DFT results

With r2SCAN+rVV10, we obtain for one He atom in SiO2 glass (remark: a learned potential made the glass) a 5-cell median of the bottleneck energy on the easiest permeation path through the glass, relative to the permeant in vacuum of 0.18 eV, a ZPE-corrected permeation barrier (highest point on the lowest-barrier path through the glass, relative to the free gas, median of 5 cells) of 0.22 eV, a median of E_TS − E_min for diffusion over 5 cells (TS: highest point of the easiest path through the glass, min: lowest-energy site) of 0.22 eV and an activation energy for diffusion with ZPE correction (peak of the most favourable route through the glass, measured from the lowest-energy site, median across 5 cells) of 0.25 eV.

Calculations on one CH4 molecule in Si4O5N2 glass (bottleneck geometry for a single cell: centre to nearest atom of the empty glass 1.97 Å, ring composition 6 Si, 3 N and 3 O, shortest guest–glass separation H···O 1.89 Å) with rev-vdW-DF2 on r2SCAN+rVV10 geometries (remark: not checked against measurements; a learned potential made the glass) yield a permeation barrier (highest point on the lowest-barrier path through the glass, relative to the free gas) of 2.40 eV and an energy barrier for diffusion along the easiest path through the glass (highest point minus lowest-energy site) of 2.66 eV.

Calculations on one Cl2 molecule in Si28B6P4O75 glass (a borophosphosilicate with Si, B and P in the atomic proportions 14:3:2) (at one cell's bottleneck, in a ring of 7 Si, 3 B, 1 P and 11 O atoms, centred 1.73 Å from the nearest atom of the undisturbed glass, closest contact Cl to B 2.62 Å) with r2SCAN+rVV10 (remark: not checked against measurements; the glass is a bond-switching model; bonds of the glass change) yield a permeation barrier (highest point on the lowest-barrier path through the glass, relative to the free gas) of 1.58 eV, an energy barrier for diffusion along the easiest path through the glass (highest point minus lowest-energy site) of 2.06 eV and a zero-point contribution to the permeation barrier of 0.04 eV.

With rev-vdW-DF2 on r2SCAN+rVV10 geometries, we obtain for one Ne atom in OSG (SiCOH) with two methyl groups per three Si atoms (modeled as Si27C18O45H54) (remark: not checked against measurements; the glass is a bond-switching model; in some cells a lower path may be missing, or the top is approximate, as no saddle converged) a 5-cell median of the bottleneck energy on the easiest permeation path through the glass, relative to the permeant in vacuum of 0.11 eV and a median of E_TS − E_min for diffusion over 5 cells (TS: highest point of the easiest path through the glass, min: lowest-energy site) of 0.22 eV.

With rev-vdW-DF2 on r2SCAN+rVV10 geometries, we obtain for one CH4 molecule in amorphous carbon-doped silicon oxide (SiCOH) with a methyl/Si molar ratio of one third (represented by Si30C10O55H30) (bottleneck of one cell, d(center–nearest atom) = 1.27 Å in the unperturbed host, guest–host d_min = 2.01 Å for H···H) (remark: not checked against measurements; the glass is a bond-switching model) a permeation barrier (highest point on the lowest-barrier path through the glass, relative to the free gas) of 0.47 eV and an energy barrier for diffusion along the easiest path through the glass (highest point minus lowest-energy site) of 0.72 eV.

With r2SCAN+rVV10, we obtain for one triplet O2 molecule in H-free a-SiO_xC_y with 9 at.% C (cell composition Si42C10O64) (permeation bottleneck of one glass cell, within a ring comprising 9 silicon and 9 oxygen atoms, nearest atom of the undisturbed matrix 2.45 Å from the centre, shortest contact 2.53 Å, O to O) (remark: not checked against measurements; the glass is a bond-switching model; the search can miss sites where the gas takes an electron or reacts) a permeation barrier (highest point on the lowest-barrier path through the glass, relative to the free gas) of 0.09 eV, an energy barrier for diffusion along the easiest path through the glass (highest point minus lowest-energy site) of 0.38 eV and a zero-point contribution to the permeation barrier of 0.04 eV.

With r2SCAN+rVV10, we obtain for one Ne atom in ZrO2 glass (diffusion bottleneck of a single cell, in an Zr5O5 ring, centered 1.61 Å from the closest atom of the guest-free glass, closest contact d(Ne–O) = 2.12 Å) (remark: not checked against measurements; a learned potential made the glass; bonds of the glass change) a permeation barrier (highest point on the lowest-barrier path through the glass, relative to the free gas) of 3.12 eV, an energy barrier for diffusion along the easiest path through the glass (highest point minus lowest-energy site) of 2.84 eV and a zero-point contribution to the permeation barrier of 0.05 eV.

Calculations on one H2O molecule in hydrogenated amorphous silicon nitride (SiN:H) with 20% H (modelled as Si44N62H26) (at one cell's bottleneck, in a ring of 9 Si and 9 N atoms, centred 1.4 Å from the nearest atom of the undisturbed glass, closest contact H to N 1.49 Å) with r2SCAN on r2SCAN+rVV10 geometries (remark: not checked against measurements; the glass is a bond-switching model; for the intact gas, which may also react with the glass) yield a permeation barrier (highest point on the lowest-barrier path through the glass, relative to the free gas) of 1.15 eV and an energy barrier for diffusion along the easiest path through the glass (highest point minus lowest-energy site) of 1.73 eV.